Calculated properties

ScNiSi3 in Cmmm, (131) surface, no spin; r2SCAN; vacuum work function: 4.40 eV
La5I in P-3m1, #164; r2SCAN; calculated energy gap: 0.00 eV
Er2Rh3Ge in R-3m, #166; r2SCAN; D_calc: 11.47 g/cm³; D(E_F): 0.53 per eV per atom
Cs2TiI6 in Fm-3m; r2SCAN+rVV10; conduction-band density of states effective mass: 5.53 m0; lightest principal electron mass: 2.05 m0; largest principal value of the conduction-band effective mass tensor: 2.05 m0; CB to CB+1 separation ΔE at the CBM k-point: 0.37 eV; hole DOS mass: 4.15 m0; smallest principal effective mass of holes: 1.09 m0
ZnSc2Ga2O7(11-23) surface in R3m, #160; r2SCAN; surface formation energy: 1.53 J m⁻²
Zn2HfTiN4 in Cm, #8; HSE06+D3; average volume per atom: 11.1 A^3/atom
gamma-trizinc diphosphate; r2SCAN; formation enthalpy: -2.13 eV atom⁻¹ [measured: Zn3(PO4)2 (phase not stated): formation enthalpy = -2899.5 kJ/mol (298 K)]
polycrystal of Cu + 0.072% Mg with 200 nm grains separated by Σ5(310) boundaries; PBE activation and segregation energies in a Korhonen-type stress, solute and void model; log10(lifetime in hrs): 5.82
Pt5Sn in P-62m; r2SCAN; D_calc: 18.93 g/cm³; energy relative to the most stable decomposition products: 64 meV per atom; E_coh per atom: 5.48 eV atom⁻¹; D(E_F): 0.71 per eV per atom
calcite-type indium(III) borate in R-3c, #167; r2SCAN; conduction-band effective mass: 0.45 m0
dissolved hydrogen in rhodium containing 10000 parts per million indium and held at 141 °C and +1.2 GPa; PBE (remark: positive pressure is hydrostatic tension); binding energy to the trapping centre: 0.0327 eV
Cr2TeSe in P4/mmm; r2SCAN; site magnetic moment (max.): 3.81 μ_B; saturation magnetisation μ_0M_s: 1.09 T; magnitude of the spin polarization at the Fermi level: 100 %; energy advantage of parallel spin alignment over the best alternative arrangement: 24 meV per magnetic atom